near-interface Al-O bond in amorphous Al2O3 on 1L MoS2, 2.1 Å into the amorphous Al2O3 from interface 1, total charge 0, reaction: among the atoms of Al-O + HF, a step that breaks Al-O, Al-O, Al-O and O-H and forms Al-O, Al-O and O-H by HISS (remark: one path at one site in one model; a more direct path may be much lower; may include a change elsewhere in the stack; not checked against measurements) => energy of the transition state with respect to the neutral site plus free HF 0.63 eV
O vacancy near the nitrided SiO2/4H-SiC interface (polar faces), 5.6 Å into the amorphous SiO2 from interface 1, the Si face, (0001), of 4H-SiC against nitrided SiO2, total charge 0, reaction: Si-Si + HF → Si-F + H-Si by r2SCAN (remark: one path at one site in one model; may include a change elsewhere in the stack; more than one step, with one saddle converged; not checked against measurements) => energy of the transition state with respect to the neutral site plus free HF 1.07 eV